First-principles data

LiAmW2O8 [#13] by DFT (r2SCAN) -> atomic volume 12.8 Å^3/atom
Mo3Al2C [P4132] by DFT (r2SCAN) -> absorption cross section per unit volume of a small sphere in water from 400 to 700 nm 14 μm²/μm³, absorption cross section per unit volume of a small sphere in water from 700 to 1350 nm 4.5 μm²/μm³